First-principles data

At the r²SCAN+rVV10 level, the reaction Si-F + H2S → Si-SH + HF of one molecule with one Si-F bond in fluorinated silica glass (SiOF) at 7 at.% F (simulated as Si36F8O68) (at one 1.58 Å bond picked for a low transition state, with the attacked Si bonded to 1 F and 3 O, and the leaving F to 1 Si, with the molecule beside it, before it reacts) (remark: the glass is a bond-switching model) shows a Bader charge on the attacked Si atom of 3.28 e, a q_Bader(leaving F) of -0.85 e, a net Bader charge on the reacting molecule's S of 0.07 e and a partial charge (Bader) on the transferred H of 0.00 e. At the r²SCAN on r²SCAN+rVV10 geometries level, a C atom (in C8H19HfN2O2; bonded to 2 H, N and C; one of 2 alike) of the adsorbed product of the step O-Hf(NEtMe)3* + AcOH → O-Hf(NEtMe)2(OAc)* + HNEtMe (earlier: Hf(NEtMe)4 binds at O-H and loses NEtMe as HNEtMe) on (101) face of alpha-cristobalite SiO2 carrying 4.9 hydroxyls per square nanometre as single silanols (coverage 0.61 per nm²) (remark: the product may have lower forms) shows an atoms-in-molecules (AIM) charge on C in the ground state of 0.43 e, a C Bader charge (core-hole state, incl. hole charge) of -0.72 e, an adsorbate Bader electron gain in the core-hole state (overstates charge transfer) of 0.07 and an initial-state C 1s CLS range over like atoms (max − min) of 0.06 eV. According to rev-vdW-DF2, the reaction NiCp(NO)* → Ni(NO)* + (Cp)* on Si-terminated NiSi2(111) precovered with 5.2 I per nm² (1.15 nm² cell) has a length of the breaking Ni-C bond in the transition state of 2.92 Å, an imaginary frequency of the transition state (magnitude, rigid slab) of 96 1/cm, a net Bader charge on the adsorbate in the activated complex of -1.10 e and a zero-point energy correction to the forward activation energy of -0.02 eV. At the r²SCAN+rVV10 level, Ni_5/ZnO(10-10) (wurtzite, bare surface) (unreacted with the surface) (remark: this method missed its lab check) shows an energy change on going from the flat-lying to the heaped or upright form of 0.28 eV. According to r²SCAN ΔSCF on r²SCAN+rVV10 geometries, a Cl atom (bonded to Mo, and to La of the surface; accepting 2 H bonds from O) of intact adsorbed MoO2Cl2 on hydroxylated hexagonal La2O3(0001) with a surface OH concentration of 10.0 × 10¹⁴ cm⁻² (coverage 0.83 per nm²) (remark: its lab check passed, but had no case like this; one of several forms of this termination; the surface is metastable, as it has a lower form; partly dissociated, with a bond stretched by over 18%; a bond of the surface opens; a little less sure, as it converged slowly) has a BE(Cl 2p3/2) relative to E_vac of the surface prior to adsorption (single-line experimental calibration) of 201.88 eV. According to r²SCAN+rVV10//rev-vdW-DF2, the dissociation of adsorbed CH3N(CH)CH2 into adsorbed CH3NCH2 and CH on the Al-terminated Ni2Al3(10-11) surface (remark: the same calculation in rev-vdW-DF2 missed its lab check) has a barrier height from the adsorbed reactant to the transition state of 1.16 eV. According to HSE06, the vacancy-tungsten pair (VIn–WIn) in bixbyite In2O3 (charge +1, spin 1/2, on the In site with 6 O at a mean 2.18 Å and the In site with 6 O at a mean 2.19 Å, about C1 symmetry, nucleus: O with 3 In at 2.16 to 2.30 Å, with the most spin) (remark: this charge is never the stable one) has a spin-up minus spin-down p occupation in the atom's PAW sphere of 0.704 electrons. According to PBEsol, Er/Ta co-substituted anatase TiO2 with 1 Er and 1 Ta on the Ti sublattice per 16 f.u. (lowest arrangement found, stress-free, space group P1, the ideal anatase cell's axes a ≤ b, single domain at 0 K and fixed strain) (remark: the same calculation in r2SCAN+rVV10 missed its lab check; the cell is polar, so this may be a frozen ferroelectric's response) has a minimum principal static relative permittivity of 28.3, an intermediate principal value of the static permittivity tensor of 59.2 and a largest principal zero-frequency dielectric constant of 71.7. At the PBE0-D3(BJ)/SMD//B3LYP-D4 with no outer waters level, the aqueous conversion of [Ru(H2PO4)2(OH)(H2O)3] (octahedral, doublet, ligand bound by 2 phosphoryl O, protonated at phosphoryl O ×4) to [Ru(HPO4)(H2PO4)(H2O)4] (octahedral, doublet, ligand bound by 2 phosphoryl O, protonated at phosphoryl O ×3) (balanced by liquid water; ligand, in any protonation state: phosphate) (remark: not checked against measurements) shows a standard Gibbs free energy change at 25 °C of 5.3 kJ/mol. At the r2SCAN level, a free-standing 0.45 nm thick (001) film of Cu3Al (space group Pmmn) (with the a axis shorter than b, 4 atomic layers, both faces Al/Cu-terminated and cut 0.77 Å above the next Cu layer) (remark: not checked against measurements) shows an excess energy with respect to bulk at 0 K of 0.501 eV per atom and an excess energy normalized by the nominal surface area at 0 K of 1.49 J/m^2. According to HSE06 on r²SCAN geometries, an O atom (bonded to 3 In and 1 Ga at 1.88 to 2.43 Å) in a-In-Ga-O (cation ratio In:Ga = 1:2) (defect-free, quenched sample 4) (remark: such values missed their lab check; a learned potential made the glass) has a ¹⁷O quadrupole coupling C_Q (eQV_zz/h) of -3.07 MHz. According to LAK on r²SCAN geometries, an In atom (neighbours O at 2.11, 2.14, 2.29, 2.31 and 2.35 Å; H at 1.80 Å; nearest metal Ga at 3.19 Å; 1.8 Å from the defect) at two interstitial H from a split H2 (charge 0; as one H on metal and a hydroxyl; the metals nearest to either H are In at 1.8 Å, Ga at 2.3 Å, In at 2.7 Å, In at 2.7 Å and In at 2.8 Å) in a-In-Ga-O (cation ratio In:Ga = 1:1) (remark: such values missed their lab check, which had only other elements; a learned potential made the glass) has a quadrupole coupling constant C_Q of ¹¹⁵In of -289 MHz and a η (EFG) of 0.61. According to r²SCAN+rVV10//rev-vdW-DF2, the elementary step HCOOH* → HCO* + OH* over Ru(0001) in the presence of 5.9 preadsorbed CO species per nm² (1.02 nm² cell) (remark: the same calculation in rev-vdW-DF2 missed its lab check on clean surfaces' barriers) has a barrier height from the adsorbed reactant to the transition state of 0.46 eV and a transition-state destabilization relative to the clean surface, both energies referenced to the gas (positive = less stable) of 0.06 eV. At the transition-state theory on RPBE-D3(0) on r²SCAN+rVV10 geometries level, a single F atom on free-standing single-layer 1H-WSe2 with a monovacancy in the upper Se plane (remark: not checked against measurements; bonds of the sheet break open; the atom probably desorbs more easily than it passes; rough, by a factor of ten or more; no tunnelling) shows a log10 k_pen (s⁻¹), from where it lands from above, 25 °C of -68.9 and a log10 k_pen (s⁻¹), from where it lands from above, 400 °C of -23.4. According to HSE06, a beryllium-for-zirconium substitution (BeZr) in ZrPbO3 (space group Pbam) (with the pure elements as reservoirs) (remark: a hybrid suits this metal reservoir poorly; not checked against measurements) has an E_form (EF at midgap) of 4.84 eV, a lowest-formation-energy charge state at midgap of -2 e, a formation energy E_f of the defect with charge 0 for a Fermi level at the top of the valence band of 7.57 eV and a formation energy E_f of the defect with charge -2 for a Fermi level at the top of the valence band of 8.77 eV. At the r2SCAN level, a periodically ordered alloy containing 1 Hf_Cu per 16 Cu lattice sites in Cu (space group Fm-3m) (neutral Cu15Hf cell of symmetry Im-3m, in tension along [110], other stresses relaxed) shows an elastic strain energy per atom under a tensile strain of 6% of 11.0 meV/atom, an elastic strain energy per atom under a tensile strain of 6.8% of 13.0 meV/atom and an elastic strain energy per atom under a tensile strain of 7.5% of 15.0 meV/atom. According to r2SCAN, a freestanding nanowire (growth direction [0001], diameter 0.74 nm) of Re (space group P63/mmc) (13 atoms per repeat) (remark: not checked against measurements; magnetic here, unlike the bulk, perhaps spuriously) has an excess energy with respect to bulk at 0 K of 1.718 eV per atom and an excess energy normalized by the nominal surface area at 0 K of 3.46 J/m^2. According to r²SCAN+rVV10//rev-vdW-DF2, H2/Al-terminated RuAl(100) with an H precoverage of 20.5 nm⁻² (1.07 nm² cell) (remark: the same calculation in rev-vdW-DF2 missed its lab check on clean surfaces) has an E_ads (negative if bound) of -0.46 eV and an adsorption energy relative to that on the clean surface (positive = destabilized) of -0.41 eV. At the HSE06 level, the tungsten-carbon pair (WHf–CO) in ordered Hf0.5Zr0.5O2 (space group Pc) (polar orthorhombic phase, Hf and Zr in alternate (001) planes, charge +1, spin 1/2, on the O site with 2 Hf and 1 Zr at a mean 2.11 Å, about C1 symmetry, nucleus: O with 1 Hf at 2.14 Å, 2 Zr at 2.17 to 2.30 Å, 1 W at 2.18 Å and 1 O at 2.44 Å, 2.59 Å from the atom with the most spin) (remark: this charge is never the stable one) shows a spin-up minus spin-down p occupation in the atom's PAW sphere of 0.052 electrons. At the rev-vdW-DF2 level, adsorbed CO2 on Si/Ti-terminated Ti5Si3(0001) (remark: this method missed its lab check on binding energies; the program warned about an electronic state) shows a Gibbs adsorption energy within the harmonic approximation at 200 °C and 10 Pa of -1.08 eV, a Gibbs adsorption energy within the harmonic approximation at 300 °C and 10 Pa of -0.83 eV and a Gibbs adsorption energy within the harmonic approximation at 400 °C and 10 Pa of -0.59 eV. According to LAK on r²SCAN geometries, 4H-SiC (P63mc) with O on 2.78% of the Si sites (1.3×10²¹ cm⁻³) (periodic array of neutral dopants, site beside 4 C (hexagonal), at the undoped r2SCAN lattice, site symmetry m, no spin-orbit coupling) (remark: not checked against measurements; another form is close in energy, and other methods may prefer it) has a total spin moment per impurity of 2 Bohr magnetons, a magnetic moment of the oxygen atom of 0.14 Bohr magnetons and a magnetic moment on the neighbours of O of 0.82 Bohr magnetons. At the DD-r²SCAN level, an iron-for-magnesium substitution (FeMg) in MgO (net spin 4 μB at charge 0 and 3 μB at charge -1) shows a configuration-coordinate difference ΔQ between the q = 0 and q = -1 equilibrium geometries of 1.21 amu^½ Å and a ΔR_max between charge states 0 and -1 of 0.13 Å. At the HSE06 ΔSCF on r²SCAN+rVV10 geometries level, a surface Si atom (bonded to F and 2 Si, and to F of the adsorbate; 1.5 Å below the adsorbate-free surface's top heavy atom) beside reacted ClF3 (split into Cl (on Si) and 3 × F (on Si)) on Si(100)-(2×1), with one F on each dimer atom (coverage 0.85 per nm²) (remark: other products may be lower) shows a BE(Si 2p3/2) relative to E_vac of the surface prior to adsorption (single-line experimental calibration) of 107.87 eV and a binding energy offset of the silicon 2p3/2 photoemission peak from the substrate's own peak of 2.14 eV. At the PBEsol level, the band of the O-H stretch of OH bonded to Ga and In (2 modes per cell) at the reacting site before the step O-H* + AlMe3 → O-AlMe2* + CH4 on amorphous InGaZnO4 with 6.9 OH/nm² (1.2 nm² cell) (remark: not checked against measurements; one small patch, and a learned potential made the glass; rough, from few k-points) shows an IIR per cell (in-plane, x + y) of 51 km/mol.